Simulation summary

Formula & Case & Theory & Remark & Result \\
\hline
amorphous Ga2O3 & O atom (bonded to 3 Ga; 2.76 Å from the defect) at an O vacancy holding two H (charge +2; as one H on metal and a hydroxyl; the missing O was bonded to 4 Ga; nearest metals Ga at 1.8 Å, Ga at 2.1 Å, Ga at 2.2 Å, Ga at 2.4 Å and Ga at 3.3 Å) & r²SCAN & such values missed their lab check; a learned potential made the glass & ¹⁷O quadrupolar coupling constant C_Q 6.77 MHz; asymmetry parameter of the nuclear quadrupole interaction 0.26 \\
InGaZnO$_4$ (amorphous, quench rate = 270 K/ps) & O atom (bonded to 2 In and 1 Zn at 1.94 to 2.06 Å), defect-free, quenched sample 2 & r²SCAN with semicore states & such values missed their lab check; a learned potential made the glass & ¹⁷O quadrupolar coupling constant C_Q 5.31 MHz \\